Calculated properties

With optPBE-vdW, we obtain for a (100) slab of IrNiY2 (space group P21/m) (film thickness 15.6 Å) a work function of 3.02 eV.
With DFT (r2SCAN), we obtain for a (010) slab of MgSe4V2 (space group C2/m) (film thickness 5.1 Å) a work function of 4.88 eV.
Calculations on a (100) slab of CaFe2PSi (space group I4mm) (film thickness 3.9 Å) with DFT (r2SCAN) (remark: doubtful) yield a work function of 3.90 eV.
Calculations on a (110) slab of Mo2NbW3 (space group Imma) (film thickness 8.1 Å) with optB88-vdW yield a work function of 4.24 eV.
Calculations on a (100) slab of Al5AuPtSr (space group Imm2) (film thickness 10.3 Å) with DFT (r2SCAN) yield a work function of 4.14 eV.
With HISS, we obtain for a (001) slab of Ag2Au6In (space group C2/m) (film thickness 8.2 Å) (remark: doubtful) a work function of 4.96 eV.
Calculations on a (010) slab of AgIn2Ni (space group Imm2) (film thickness 8.6 Å) with DFT-PBEsol (remark: doubtful: the cells may differ in a second way, such as a distortion that only some of them made, so their differences needn't come from the stated change) yield a work function of 3.95 eV.
With hybrid DFT (HSE06), we obtain for a (11-20) slab of CuSr (space group R-3m) (film thickness 6.4 Å) a work function of 2.88 eV.
With v2-sregTM, we obtain for a (001) slab of HfScZr2 (space group Pnma) (film thickness 12.8 Å) a work function of 3.28 eV.
With r2SCAN+D3(BJ), we obtain for a two-dimensional (2D) nanosheet of 1T-tantalum ditelluride (space group P-3m1) (4 layers thick) a work function of 4.49 eV.
With DFT (LDA), we obtain for a (010) slab of CoZr4 (space group Ibam) (film thickness 6.3 Å) a work function of 2.98 eV.
Calculations on a (100) slab of MgPt2Ti2 (space group P4/mbm) (film thickness 3.8 Å) with HSE12s yield a work function of 3.98 eV.
Calculations on a (11-20) slab of As2C2HfTa3 (space group P3m1) (film thickness 5.0 Å) with HISS yield a work function of 4.31 eV.
With MGGAC, we obtain for the (10-10) surface of Mg3IrGa3Ge2 (space group P-62m) (11.8 Å film) (remark: doubtful) a work function of 4.07 eV.
Calculations on a (100) slab of BCPdY (space group P4/nmm) (film thickness 9.3 Å) with hybrid DFT (HSE06) yield a work function of 3.51 eV.
Calculations on a (110) slab of GeMgPdPt (space group F-43m) (film thickness 4.4 Å) with MS-B86bl yield a work function of 3.88 eV.
With DFT (LDA), we obtain for a (101) slab of Mo2RhV3 (space group P4/mmm) (film thickness 5.7 Å) a work function of 3.57 eV.
With SCAN+rVV10, we obtain for the (101) surface of RuNi4Al5 (space group P4/m) (10.7 Å film) a work function of 4.64 eV.
Calculations on a (10-10) slab of GeHfTi (space group P-62m) (film thickness 18.2 Å) with DFT-PBEsol yield a work function of 3.91 eV.
With MVS, we obtain for a (110) slab of InNi2Zr2 (space group Cmmm) (film thickness 15.0 Å) a work function of 3.74 eV.
Calculations on a (110) slab of ordered Zr0.8Ti0.2In (space group P4/mmm) (film thickness 4.4 Å) with r2SCAN+SOC yield a work function of 3.96 eV.
Calculations on a (11-20) slab of BaSnZn (space group P63/mmc) (film thickness 7.0 Å) with DFT (r2SCAN) yield a work function of 3.39 eV.
Calculations on a (110) slab of FeB-type titanium monosilicide (space group Pnma) (film thickness 7.9 Å) with hybrid DFT (HSE06) yield a work function of 3.98 eV.
With r2SCAN+SOC, we obtain for a (11-20) slab of BiLa3S2 (space group P-3m1) (film thickness 8.6 Å) a work function of 2.75 eV.
With DFT (LDA), we obtain for the (10-11) surface of Ni2Sn3 (space group R-3c) (10.5 Å film) a work function of 4.40 eV.
With DFT (r2SCAN), we obtain for a (10-10) slab of NiAs-type aluminum phosphide (space group P63/mmc) (film thickness 12.4 Å) a work function of 5.86 eV.
Calculations on a (110) slab of CrMn2Ni (space group Fm-3m) (film thickness 6.0 Å) with DFT (r2SCAN) yield a work function of 4.15 eV.
With DFT (r2SCAN), we obtain for a (11-20) slab of Co2PtTe6 (space group P-31m) (film thickness 13.4 Å) a work function of 5.18 eV.
Calculations on a (11-20) slab of AlLaSi2 (space group P-3m1) (film thickness 6.2 Å) with hybrid DFT (HSE06) yield a work function of 3.83 eV.
With DFT-PBEsol, we obtain for a (010) slab of NbW (space group Cmmm) (film thickness 11.3 Å) a work function of 4.69 eV.
Calculations on a (101) slab of Ag2Cu (space group P4/nmm) (film thickness 8.2 Å) with DFT (LDA) yield a work function of 4.79 eV.
With DFT-PBEsol, we obtain for a slab model of the (110) surface of PtSc2Sn (thickness ≈ 9 Å, indices referred to the ordered cell, Zr substituted for the outermost Sc) a work function of 3.94 eV.